Calculated properties

With r2SCAN, initial state alone, we obtain for ScTi3S6 in R-3, rhombohedral (element: Ti) a mean initial-state estimate of the Ti 2p3/2 binding energy of 455.09 eV and a range of the initial-state estimates of Ti 2p3/2 over the sites of 0.10 eV.